Simulation summary

Calculations on Mo2NiRuSi2 (space group F-43m, no. 216) with r2SCAN yield a lattice parameter along the a axis of 11.37 Å, a ρ_calc of 7.373 g/cm3 and a mean nearest-neighbour (NN) spacing of 2.437 Å.

With rev-vdW-DF2, we obtain for Hf2Se6Ti (space group C2/m, no. 12) ([010] axis strained uniaxially by -1%) a cell volume per atom of 23.6 Å3/atom.

With TM, we obtain for Zn3SSe2 (space group P3m1) a theoretical E_gap of 1.61 eV.

Calculations on BaO4 (space group P2/m, no. 10) with r²SCAN-L yield a density of states within about 0.2 eV of the Fermi energy of 0.731 states/eV per atom.

Calculations on CuTaTe2 (space group P21/m, no. 11) with r2SCAN yield a density of states within about 0.2 eV of the Fermi energy of 0.283 states/eV per atom.

Calculations on BiAs2Te3 (space group P-3m1) (+1.2% shear strain between [1-100] and [0001]) with r²SCAN+D3(BJ) yield an E_strain of 0.414 meV atom⁻¹ and a τ of 0.390 GPa.

Calculations on CoMnRhSi (space group F-43m, no. 216) with HSE12 yield a theoretical E_gap of 0.00 eV.

With HSE06, we obtain for FeIr4In3 (space group P4/mmm) (+2.4% biaxial strain in the (001) plane) a density of states within about 0.2 eV of the Fermi energy of 0.257 states/eV per atom, a spin polarisation in the vicinity of the Fermi level of -23.38 % and a maximum spin magnetic moment on a single atom of 3.754 μB.